Simulation summary

Au4Mg2Sr3 (C2/m, No. 12)
functional: r2SCAN meta-GGA
resistivity times mean free path along worst axis: 24.6 ×10⁻¹⁶ Ω m²

GaLi3Zn (P2_1/m, No. 11)
functional: r2SCAN meta-GGA
resistivity times mean free path along worst axis: 26.9 ×10⁻¹⁶ Ω m²